Computed values

According to BEEF-vdW, a (010) slab of Mg₂YAu in Cmcm, #63 (15.2 Å thick layer) (remark: doubtful: it includes the strain energy of another functional's geometry) has a surface energy γ of 1.03 J/m². According to DFT-r2SCAN, AuInO₂ in R3̄m, #166 has a D(E) averaged from about 0.4 eV below to about 0.4 eV above EF of 0.110 states/eV per atom. At the DFT-r2SCAN level, a thin film exposing the (001) face of Y₂C (slab thickness of about 8 Å) shows a calculated bandgap of 0.00 eV. According to DFT-PBEsol, Ca₂AgInSe₄ in I4̄2m, #121 (remark: doubtful) has a hole eff. mass (directional harmonic avg.) of 3.982 m0. According to DFT-PBEsol, a (101) slab of YIn₆ in P4/nbm, #125 (7.7 Å thick layer) has a D(E) averaged from about 0.2 eV below to about 0.2 eV above EF of 0.540 states/eV per atom. At the MACE-MPA-0 (machine-learned potential) level, a (001) slab of rock-salt AgCl in Fm3̄m, #225 (13.6 Å thick layer) shows a surface energy γ of 0.15 J/m². At the r2SCAN+SOC level, In5Te2SeS2 in R-3m (remark: doubtful) shows a D(E) averaged from about 0.2 eV below to about 0.2 eV above EF of 0.352 states/eV per atom. According to DFT-PBEsol, a (100) slab of TaNbNi in Fddd, #70 (7.5 Å thick layer) has a D(E) averaged from about 0.2 eV below to about 0.2 eV above EF of 1.103 states/eV per atom. According to DFT-PBEsol, Zn_Ni in BiNiF₆ in R3̄, #148 (site fraction 1/4) has a D(E) averaged from about 0.4 eV below to about 0.4 eV above EF of 0.225 states/eV per atom and a maximum site-projected spin moment of 0.654 μ_B. According to DFT-r2SCAN, CdHg₄S₄Se in Imm2, #44 has a volume per atom of 26.7 Å³/atom. According to TM, Pb_Mg in Sr₂MgAg in Fm3̄m, #225 (site fraction 1/8) (remark: doubtful: it includes the strain energy of another functional's geometry) has a substitutional energy of -1.36 eV. At the DFT-r2SCAN level, a neutral Ta vacancy in HfTa2C2 in Immm (35-atom cell) shows a mean outward relaxation of the nearest neighbours around the defect of 0.058 Å and a maximum atomic displacement in the host lattice of 0.101 Å. According to vdW-DF2, V₂GaC in P6₃/mmc, #194 has a D(E) averaged from about 0.4 eV below to about 0.4 eV above EF of 0.699 states/eV per atom. At the r2SCAN+SOC level, Au₂SiTe₄ in I4̄2m, #121 (remark: doubtful: it includes the strain energy of another functional's geometry) shows an E_form of -0.01 eV atom⁻¹. At the HSEsol level, a (010) slab of SrMn₂F₆ in C2/m, #12 (8.1 Å thick layer) (remark: not the ground state) shows a maximum site-projected spin moment of 4.430 μ_B. According to DFT-r2SCAN, the (111) surface of AuGa2 in Fm-3m (10.5 Å film) has a D(E) averaged from about 0.2 eV below to about 0.2 eV above EF of 0.426 states/eV per atom.